crystal & symmetry & system & functional & remark & result \\
\hline
thermal ALD of NiAl on Al/Ni-terminated NiAl(110) from Ni(CH2CHCH2)Cp, then Al(N(CH3)2)3, then H2 & - & doses: 10 Pa for 2 s then 100 Pa for 10 s then 100 Pa for 10 s, with 5 s purges & a mean-field microkinetic model on RPBE//rev-vdW-DF2 (worse than guessing on published processes) & this model missed its lab check; the model has no sink for the precursor's carbon, so any that stays limits growth; no growth of NiAl; that may be false, as this functional puts deposition too far uphill & net Al growth per cycle (100 °C) 0.00 atoms/nm²; net Ni growth per cycle (100 °C) 0.00 atoms/nm²; net Al growth per cycle (200 °C) 0.00 atoms/nm²; net Ni growth per cycle (200 °C) 0.00 atoms/nm²; net Al growth per cycle (400 °C) 0.00 atoms/nm²; net Ni growth per cycle (400 °C) 0.00 atoms/nm² \\
Sn(SH)$_3$⁺ formation via neutral loss of SH from Sn(SH)$_4$⁺ in the gas phase & - & - & ωB97M-V//ωB97X-D3(BJ) & not checked against measurements & dissociation energy at 0 K 1.06 eV \\
B–F bond cleavage in [B(OH)$_2$F-F]⁻ by OH⁻ in aqueous solution & - & 3 further explicit waters, etchant at 1 mol/L, dissociative path & r2SCAN-D4/SMD//B3LYP-D4 & this method missed its lab check; continuum solvation is poor at so high a charge & Gibbs energy barrier at 25 °C (largest rise from the reactants or any minimum reached first) 64.3 kJ/mol; log10 of the Eyring rate per bond in s⁻¹ (25 °C, 1 mol/L of etchant) 1.5 \\
coherent epitaxial Ta layer on clean TiC(100) & - & 1 monolayer & r2SCAN+rVV10 & - & work function 4.32 eV; shortest distance from the first layer to substrate C 2.05 Å; Bader charge per atom of the first layer 0.29 e; magnitude of the top layer's Hirshfeld spin moment per atom 0.71 μB; top layer's d-band centre relative to the Fermi level 1.08 eV \\
MgCl$_2$ bulk & R-3m & etch reaction MgCl2(s) + 2 CH4(g) → Mg(CH3)2(g) + 2 HCl(g) & r2SCAN+rVV10 & - & overall reaction energy per atom removed 7.40 eV \\
W(110) bearing 8.0 terrace F per nm² & - & etch step *WF4 + *F → WF5(g) (the W is an adatom, and takes F from the terrace), 1.13 nm² cell & rev-vdW-DF2//r2SCAN+rVV10 & not checked against measurements & reaction energy (to the adsorbed products, before desorption) 0.63 eV \\
zircon-type HfSiO$_4$ & - & Si$_{\mathrm{Hf}}$, in its lowest form at each charge & DFT-r2SCAN & not checked against measurements & lowest principal value of the elastic dipole (positive if it expands the crystal) (charge 0) -24.4 eV; middle principal value of the elastic dipole (positive if it expands the crystal) (charge 0) -19.8 eV; highest principal value of the elastic dipole (positive if it expands the crystal) (charge 0) -2.0 eV \\
the reaction CH3NH2* → CH2NH2* + H* on Mo/N-terminated β-Mo2N(001) & - & - & optB88-vdW//rev-vdW-DF2 & the same calculation in rev-vdW-DF2 missed its lab check & activation barrier from the adsorbed reactant 0.91 eV; energy of the transition state relative to the gas-phase reactant -0.60 eV \\
substitutional I at the Ti site 4.6 Å below the Si/Ti-terminated C54-TiSi$_2$(131) surface & - & axes a < b < c & rev-vdW-DF2 & metastable, as a structure with a displaced host atom lies lower & height of I above the clean surface's top atoms -4.57 Å; displacement of I from the lattice site 0.58 Å; distance from I to the nearest Si 2.54 Å; distance from I to the nearest Ti 2.84 Å; Bader charge of I -0.46 e; largest displacement of a host atom 0.58 Å \\
alpha-SnO & P4/nmm, No. 129 & W$_{\mathrm{Sn}}$ & r2SCAN+rVV10 with HSE06 band edges + a hydrogenic model with r2SCAN's band mass & an unsure finite-size correction; spin-orbit coupling matters here, and is left out; less sure for a partly filled d or f shell; this method missed its lab check & transition level above valence band (+2/+1) 0.23 eV; transition level below conduction band (+2/+1) 0.04 eV; transition level above valence band (+1/0) 0.26 eV; transition level below conduction band (+1/0) 0.01 eV \\
Σ37 (750)[001] symmetric tilt grain boundary in fcc Rh & - & - & DFT-r2SCAN & not checked against measurements & work of separation to the crystal's plain, relaxed faces 3.95 J/m²; work of cleaving the perfect crystal on the boundary's planes 5.45 J/m² \\
amorphous In-Ga-O with In:Ga = 1:1 & - & O atom (neighbours In at 2.17 Å (which has 6 O), In at 2.18 Å (6 O), In at 2.20 Å (5 O), In at 2.24 Å (4 O); 3.14 Å from the defect) at an O vacancy holding one H (charge -1; as H on metal; the missing O was bonded to 4 In; nearest metals In at 2.1 Å, In at 2.3 Å, In at 2.3 Å, In at 2.6 Å and Ga at 3.1 Å) & HSE06 on r2SCAN geometries & such values missed their lab check; a learned potential made the glass; it may ionize in a larger cell; metals trap two of the electrons, and in HSE06 such forms are almost never as stable as charge +1 & quadrupole coupling C_Q of ¹⁷O -1.66 MHz; field-gradient asymmetry η 0.58 \\
otherwise H-covered 4H-SiC(000-1) with bilayer steps & - & reaction SiCl3CH3(g) → SiCl2CH3* + Cl* (dissociative adsorption; SiCl2CH3 goes to the C atom and Cl to the Si atom) at an atom of a step's edge and a top atom bonded to it (bare Si and bare C), 2.62 nm² cell & r2SCAN+rVV10 & this method missed its lab check on barriers & activation barrier (from the adsorbed state) 0.19 eV; transition-state energy (relative to the separated reactants) -0.35 eV; reverse barrier 2.88 eV; overall barrier (largest rise from any state to a later one) 0.19 eV \\
Si(100)-(2×1) with two Cl atoms per dimer, one at each end & - & F atom (in F4Hf; bonded to Hf; one of 3 alike) of reacted HfF4 (turned into ClF4Hf (with Cl from the slab, on Si)), coverage 0.85 per nm² & PBEsol ΔSCF on r2SCAN+rVV10 geometries & not checked against measurements; other products may be lower & core-level F 1s binding-energy shift (relative to F bonded to Hf in gaseous HfF4) -2.37 eV \\
layered hexagonal phase of AlN containing zinc at 25% and vanadium at 12.5% of the cation sites, constrained to stay flat & - & stress-free, one quasi-random Al30Zn12V6N48 cell & HSE06 on r2SCAN+rVV10 geometries & this method missed its lab check & computed band gap (counting any defect levels) 1.02 eV \\
Ru(0001)-(2×2) with 0.25 ML of O in hcp sites & - & surface Ru atom (bonded to 9 Ru, and to C of the adsorbate; 1.1 Å below the adsorbate-free surface's top heavy atom) beside reacted W(CO)6 (split into C5O5W (on Ru) and CO (on Ru)), coverage 0.99 per nm² & RPBE ΔSCF on r2SCAN+rVV10 geometries & its lab check passed, but had no case like this; other products may be lower & core-level Ru 3d5/2 binding energy (from the Fermi level, calibrated to one measured line) 279.82 eV; core-level Ru 3d5/2 binding-energy shift (relative to the substrate's own line) -0.18 eV \\